Simulation summary

Q: What does DFT (LDA) give for a (010)-oriented TaNb2CN2 surface in Immm, no. 71 (thickness t = 8.8 Å)?
A: The surface energy is 1.6 J/m^2.

Q: What does PBE+D3(BJ) give for a two-dimensional structure of PbSn3O4 in Pmm2, no. 25 (thickness of 2 layers)?
A: The energy of cleavage is 0.6 J/m^2.

Q: What does PBE0 give for Al2AsP in P-4m2?
A: The computed bandgap energy is 2.6 eV.

Q: What does optB88-vdW give for Sb on the Mo site (Sb_Mo) in MoSSe in P-3m1, no. 164 (biaxially strained by -3% in the ordered crystal's own (0001) plane, 1 out of 8) (remark: doubtful)?
A: The total magnetization of the cell is 0.244 Bohr magnetons and the maximum local spin moment is 0.055 Bohr magnetons.

Q: What does DFT (r2SCAN) give for a two-dimensional structure of Ge4SSeTe2 in Pm, no. 6 (thickness of 2 layers) (remark: doubtful)?
A: The electron affinity is 4.2 eV.

Q: What does HSE06@PBE give for a (0001)-oriented α-gallium oxide surface (thickness t = 6.7 Å)?
A: The VBM depth below vacuum is 8.5 eV.

Task: estimate the r2SCAN+rVV10 result for a neutral Cu vacancy (V_Cu) (site 2 of 2) in Cu2AlGaS4 in I-4, no. 82 (pure-element reservoirs, 32-atom supercell) (remark: doubtful: it includes the strain energy of another functional's geometry).
Answer: E_f 1.0 eV

Q: What does EAM (force field) give for the (110) surface of Ta in Im-3m (14.1 Å film)?
A: The surface energy is 2.0 J/m^2.
Experiment gives Ta (bcc, Im-3m) a mean surface energy of 2.8 J/m².

Q: What does DFT-PBEsol give for a (11-20)-oriented silver chromium disulfide surface in R3m, no. 160 (thickness t = 6.9 Å)?
A: The electron affinity is 4.7 eV.

Q: What does DFT-PBE give for rutile molybdenum dioxide?
A: The DOS within ~0.2 eV of E_F is 0.308 states/eV per atom, the spin polarization P close to the Fermi level is 66.80 % and the maximum local spin moment is 1.810 Bohr magnetons.

Q: What does DFT-PBE give for the (100) surface of InSn in C2/m (10.8 Å film)?
A: The vacuum work function is 3.8 eV.

Q: What does r2SCAN+D3(BJ) give for a neutral Mg vacancy (V_Mg) in magnesium telluride in P6422, no. 181 (24-atom cell, Mg-rich growth conditions) (remark: doubtful: it includes the strain energy of another functional's geometry)?
A: The E_f is 3.9 eV.

Q: What does vdW-DF-C09 give for a sheet of InSbSeTe2 in R3m (1 layer)?
A: The ΔH_f is -0.2 eV per atom.

Task: estimate the rev-vdW-DF2 result for HfSnS4 in P-3m1, no. 164.
Answer: lattice parameter along the a axis 3.648 angstrom and cell length c 11.72 angstrom

Q: What does DFT (r2SCAN) give for a (100)-oriented MnGaGe surface in P4/nmm, no. 129 (thickness t = 9.9 Å)?
A: The vacuum work function is 4.5 eV.

Q: What does PBE+D3(BJ) give for a (11-20)-oriented GaAlP2 surface in P3m1, no. 156 (thickness t = 7.6 Å)?
A: The VBM depth below vacuum is 5.7 eV.